r2SCAN predicts that an O atom (bonded to 3 Ga; 3.25 Å from the defect) at an O vacancy (charge +2; the missing O was bonded to 3 Ga; nearest metals Ga at 2.4 Å, Ga at 2.4 Å, Ga at 3.0 Å, Ga at 3.2 Å and Ga at 3.5 Å) in a-Ga<sub>2</sub>O<sub>3</sub> (remark: such values missed their lab check; a learned potential made the glass; includes a lasting rearrangement of the glass) has a C_Q(¹⁷O) of 5.55 MHz and an asymmetry parameter of the nuclear quadrupole interaction of 0.41.
rev-vdW-DF2 gives CH<sub>3</sub>CH(CH<sub>2</sub>)NC(ads) on Ni(111) (remark: this method missed its lab check) an energy of formation from CH<sub>4</sub>(g), NH<sub>3</sub>(g) and H<sub>2</sub>(g) of 4.03 eV.
HSE06 on r2SCAN geometries gives a Ga atom (bonded to 5 O; 2.86 Å from the defect) at interstitial H (charge -1; as H on metal; nearest metals In at 1.8 Å, Ga at 2.3 Å, Ga at 2.9 Å, In at 3.0 Å and Ga at 3.2 Å) in amorphous ternary oxide containing indium and gallium in a mole ratio of 1 to 1 (remark: such values missed their lab check; a learned potential made the glass; usually not the lowest form at this charge) a C_Q(⁷¹Ga) of 11.7 MHz.
HSE06 gives Vac<sub>O</sub> in alpha-quartz SiO<sub>2</sub> (P3<sub>2</sub>21) (total magnetization (μB): 0 for q = 0, 1 for q = -1) (remark: the same atoms are lower as another defect; from an extrapolated curve; such values missed their lab check) an E(q = -1, R<sub>eq</sub> of q = 0) − E(q = -1, R<sub>eq</sub> of q = -1) of 1.91 eV and a S<sub>HR</sub> in charge state -1, from the geometry of charge state 0 of 58.
LAK on r2SCAN geometries predicts that an O atom (bonded to 1 In, 1 Ga and 1 Zn; 2.83 Å from the defect) at an O vacancy holding one H (charge +1; as H on metal; the missing O was bonded to 2 In, 1 Ga and 1 Zn; nearest metals Ga at 1.7 Å, In at 2.4 Å, Zn at 2.6 Å, In at 2.8 Å and Zn at 3.2 Å) in a-InGaZnO<sub>4</sub> (remark: such values missed their lab check; a learned potential made the glass) has a C_Q(¹⁷O) of 4.68 MHz.
rev-vdW-DF2 predicts that the SiH<sub>3</sub>CH<sub>3</sub>* → CH<sub>3</sub>* + SiH<sub>3</sub>* step on Si-terminated RhSi(011), MnP prototype, with b < a < c has a C-Si bond length in the transition state (breaking bond) of 2.35 Å, a modulus of the imaginary harmonic frequency of the transition structure on a rigid slab of 483 cm^-1, a net Bader charge of the adsorbate at the transition state of -0.03 e and a ΔZPE‡ (forward) of -0.06 eV.
r2SCAN+rVV10//rev-vdW-DF2 gives the reaction MoH2Cp2* → MoHCp2* + H* on Si-terminated Mo3Si(110) (remark: the same calculation in rev-vdW-DF2 missed its lab check) an E<sub>a</sub> from the adsorbed reactant of 0.36 eV and an apparent activation energy relative to the gas-phase reactant of -1.10 eV.
ωB97M-V//r2SCAN+rVV10 predicts that the reaction Zr(py)2* + 4 F* → Zr vacancy + ZrF4(py)2(g) (py = pyridine) at a top Zr atom (originally bonded to already come out onto the surface, 6.4 Å from its site, and has 6 F) on fluorinated m-ZrO<sub>2</sub>(-111) with 18.0 F/nm² (with surface reconstruction, 1.33 nm² surface cell) (remark: not checked against measurements; crowded by its periodic images; includes a rearrangement of the surface; the surface has many rebuilt forms, and lower ones may exist; the surface is metastable, as it has a lower form) has a desorption energy of the volatile etch product of 4.02 eV.
r2SCAN predicts that an In atom (with a share of the trapped electrons; neighbours O at 2.12, 2.15, 2.27 and 2.39 Å; nearest metal In at 2.96 Å; 1.67 Å from the defect) at an O vacancy (charge 0; the missing O was bonded to 2 In and 1 Ga; nearest metals In at 1.7 Å, In at 1.9 Å, Ga at 2.3 Å, In at 3.3 Å and In at 3.7 Å) in amorphous In-Ga-Zn oxide (In:Ga:Zn = 3:1:2) (remark: a learned potential made the glass; it may ionize in a larger cell) has a defect-induced increase in the s-electron population of the atom's sphere of 0.12.
ωB97M-V//ωB97X-D3(BJ) gives the electron-attachment-induced fragmentation of vapor-phase ReO<sub>3</sub>F into ReO<sub>3</sub>⁻ and neutral F (remark: not checked against measurements) a reaction threshold energy from thermochemistry at 0 K of 1.73 eV.
r2SCAN predicts that one impact of a neutral 50 eV Ar atom on (2×1)-reconstructed silicon (100) surface with one chlorine atom bonded to each dimer atom (incident at 75° from the normal, on a line that passes 0.97 Å from Cl 1.9 Å above the top and 0.70 Å from Cl 1.9 Å above the top, slab at 0 K, at the moment of the greatest force on the projectile) (remark: not checked against measurements; one trajectory, not a mean) has a potential energy referenced to the undisturbed surface and a distant projectile of 6.33 eV.
HSE06 predicts that Mn<sub>Mg</sub> in periclase (MgO) (most stable configuration of each charge state) (remark: the supercell may bias an open shell's anisotropy; not checked against measurements) has a one third of the trace of the isotropic elastic dipole tensor, Tr(P)/3, in the 0 charge state (positive if the defect expands the lattice) of 3.8 eV.
rev-vdW-DF2//r2SCAN+rVV10 gives the ligand transfer F* + TiCl4 → Cl* + TiFCl3, which hands Cl to a top Hf atom (originally bonded to 5 F and 3 O; already with 1 Cl in place of as many F) on fluorinated m-HfO<sub>2</sub>(-111) with 18.3 F/nm² (simulation cell with a 1.31 nm² cross-section parallel to the surface) (remark: r2SCAN+rVV10 missed its lab check on barriers; the ligand ends on another atom; the saddle may be that of another motion; the starting surface has a lower form; the surface is metastable, as it has a lower form) a highest overall barrier between any state and a later state, with the desorption step counted of 0.35 eV.
PBEsol predicts that Cl at an Al site of the [1-10] Σ9 (221) symmetric tilt grain boundary in RuAl with the CsCl structure (0.80 nm² per solute atom) (remark: not checked against measurements) has a Rice-Wang change in cleavage work per impurity atom (negative when embrittling), impurity at its minimum-energy site on either cleaved surface of -3.64 eV.
r2SCAN with spin–orbit coupling + Boltzmann transport with a constant relaxation time gives Heusler AlTaNi<sub>2</sub> (structure optimized with r2SCAN) (remark: the same calculation in r2SCAN missed its lab check on Hall coefficients for a constant mean free path; the lattice has imaginary phonons at 295 K in one or more functionals) an ordinary Hall coefficient for ω<sub>cτ</sub> ≪ 1 at 295 K (R<sub>H</sub> < 0 for electrons) of 1.31 ×10⁻¹⁰ m³/C.
LDA gives the polar Pca2₁ phase of HfO<sub>2</sub> with 6.25 cat.% Sc and compensating vacancies on 1.56% of O sites ((001) layer strained biaxially by -3%, random alloy modelled by a single Hf<sub>30</sub>Sc<sub>2</sub>O<sub>63</sub> SQS, no domain walls, long axis as 1 and polarization direction as 3, fluorite taken as the nonpolar reference) (remark: not checked against measurements) an elastic constant C<sub>11</sub> of 492 GPa, an elastic constant C<sub>22</sub> of 414 GPa, an elastic constant C<sub>33</sub> of 456 GPa, an elastic constant C<sub>23</sub> of 173 GPa, an elastic constant C<sub>13</sub> of 168 GPa and an elastic constant C<sub>12</sub> of 238 GPa.
HSE06 predicts that an O atom (bonded to 2 Si at 1.61 to 1.64 Å with an angle of 137°; 2.6 Å from the defect's centre; 5.4 Å into the amorphous SiO2 from the interface) at an O vacancy (charge 0; 4.7 Å into the amorphous SiO2 from the interface) in a stack of Si(110)–SiO<sub>2</sub> interface (remark: one small model of the interface) has an IAO partial charge on O in the ground state of -0.92 e.
r2SCAN+rVV10 on rescaled rev-vdW-DF2 geometries predicts that Mo(110) with one Mo atom 4.4 Å below the surface replaced by N (optimized geometry has N off its nominal site) (remark: the same calculation in rev-vdW-DF2 missed its lab check on pure metals) has an energy change on replacing one molybdenum atom with nitrogen drawn from gaseous NH<sub>3</sub> less 3/2 H<sub>2</sub>, the removed atom going to solid molybdenum of 2.60 eV.
r2SCAN gives an O atom (bonded to 1 Ga and 2 Zn; 3.73 Å from the defect) at an O vacancy holding two H (charge +2; as one H on metal and a hydroxyl; the missing O was bonded to 3 In and 1 Zn; nearest metals Zn at 1.9 Å, In at 2.0 Å, In at 2.3 Å, In at 2.9 Å and Zn at 3.7 Å) in amorphous multicomponent oxide with In, Ga and Zn cations in a mole ratio of 1:1:2 (remark: not checked against measurements; a learned potential made the glass; without the cell's charged background, about 0.2 eV higher per unit of positive charge; with the core hole its sign may differ) an initial-state O 1s core-level shift (CLS) from the mean O binding energy in the defect-free film of -0.26 eV and a ΔE<sub>B</sub>(O 1s, initial state) with respect to the same site in the defect-free cell of 0.08 eV.
HSE06-D3(BJ)//r2SCAN+rVV10 predicts that the reaction O-H* + WCl5 → O-WCl4* + HCl at a full inhibitor layer of acetic acid (bound by AcOH + OH* → C2H3O2* + H2O; 5.4 per nm²), less one molecule per cell, on a-Al<sub>2</sub>O<sub>3</sub> with a surface OH coverage of 7.2 per nm² (cell footprint 1.11 nm²) (remark: not checked against measurements; from a constrained structure, not a true saddle; one patch of a glass that a learned potential made; the reference layer relaxed to a lower form; the slab has a lower form) has a transition-state level, with the zero of energy at the separated reactants of 1.39 eV, a ΔE‡ (from the adsorbed state) of 3.13 eV and an E<sub>TS</sub>(inhibited) − E<sub>TS</sub>(uninhibited), each at its best site of 2.93 eV.
transition-state theory on rev-vdW-DF2//r2SCAN+rVV10 predicts that bis(cyclopentadienyl)cobalt adsorbed on a full inhibitor layer of acetylacetone (enol) (bound by Hacac → C5H7O2* + ½ H2; 2.7 per nm²) on bare cobalt(0001) (surface cell area 1.47 nm², p = 10 Pa) (remark: not checked against measurements; with estimated vibrations) has a common logarithm of the fraction of sites occupied by the intact molecule at equilibrium at 250 °C, disregarding reactions of -7.7.
LAK on r2SCAN geometries predicts that an O atom (bonded to 2 In and 1 Zn; to 1 In, 1 Ga and 1 Zn without the defect; 2.67 Å from the defect) at an O vacancy holding two H (charge 0; as two H on metals; the missing O was bonded to 1 Ga and 3 Zn; nearest metals Zn at 2.0 Å, Zn at 2.1 Å, Ga at 2.6 Å, Zn at 2.8 Å and Zn at 3.3 Å) in amorphous In-Ga-Zn oxide (In:Ga:Zn = 1:3:6) (remark: such values missed their lab check; a learned potential made the glass) has a C_Q(¹⁷O) of 3.74 MHz.
RPBE//rev-vdW-DF2 gives dissociation of adsorbed cyclo[CH<sub>2</sub>CH<sub>2</sub>CH<sub>2</sub>CH<sub>2</sub>CHCH] into cyclo[CH<sub>2</sub>CH<sub>2</sub>CH<sub>2</sub>CHCHCH]* and H* on Cu(111) (remark: not checked against measurements) an energy change of the surface reaction, each species adsorbed on its own of 0.94 eV.
r2SCAN+rVV10 on rev-vdW-DF2 geometries predicts that Ru adatom on free-standing 1L 1H-TaS<sub>2</sub> with one top-face S atom exchanged for O (remark: not checked against measurements; noisy, as this method makes the sheet falsely magnetic) has a trans-sheet penetration energy barrier measured from the deepest adsorption or binding site of 3.75 eV.